First-principles data

Task: estimate the HSE06 hybrid DFT result for Au3Cu2 in #164 (uniaxially strained by +3.6% along [11-20]).
Answer: electronic DOS in a window of about ±0.2 eV centered on the Fermi energy 0.232 states/eV per atom

Q: What does LDA+U give for NiRe2O8 in #147 (parallel spins)?
A: The largest on-site spin moment is 1.777 Bohr magnetons.

Task: estimate the HSE06 hybrid DFT result for Cu2CdHfSe4 in #121 (uniaxially strained by +0.5% along [001]).
Answer: calculated VBM–CBM gap 2.0 eV

Task: estimate the r2SCAN meta-GGA result for VWMoMn in #131 (uniaxially strained by +0.5% along [001]).
Answer: electronic DOS in a window of about ±0.2 eV centered on the Fermi energy 0.371 states/eV per atom, total energy per atom referenced to zero strain 0.408 meV atom⁻¹ and axial stress under uniaxial loading (tensile positive) 2.130 GPa

Task: estimate the r2SCAN+D3(BJ) result for C34H24Te2 in #15.
Answer: calculated direct gap Eg,dir 0.616 eV

Task: estimate the DFT (PBEsol) result for calcium titanate-type MgAl2O4 (+3.6% (001) biaxial strain, out-of-plane dimension fixed).
Answer: total energy per atom referenced to zero strain 31.79 meV atom⁻¹ and mean biaxial stress (tension positive) 15.13 GPa

Q: What does r2SCAN meta-GGA give for Sr4Cr3O10 in #139 ((001) in-plane biaxial strain of -1.6%) (remark: not the ground state)?
A: The a is 3.776 Å, the c-axis lattice parameter is 28.31 Å, the mass per unit volume is 5.485 g/cm^3, the mean nearest-neighbor separation is 2.067 Å, the shortest O–neighbor distance in the first coordination shell is 1.888 Å and the longest O bond length in the first coordination shell is 2.003 Å.

Q: What does WC give for NbNi4 in R-3m?
A: The magnetization M is 0.4 μB per atom.